First-principles data

Mg3Zn2CdO6 (space group Pm) by HSE06@PBE => theoretical energy band gap 2.79 eV
B11 TiCu, 20 GPa by GGA-PBEsol => theoretical energy band gap 0.00 eV